- Pt5AgP2 (space group Immm, #71): DFT (r2SCAN) mean interband ε2 from 800 to 2500 nm 34
- 9R sodium (space group R-3m, #166): DFT (r2SCAN) mean interband ε2 from 800 to 2500 nm 0.17
- Y4ZrSb5 (space group I4/m): r2SCAN+rVV10 mean interband ε2 from 800 to 2500 nm 9.5
- LaRu2SiAs (space group I4mm, #107): DFT (r2SCAN) mean interband ε2 from 800 to 2500 nm 18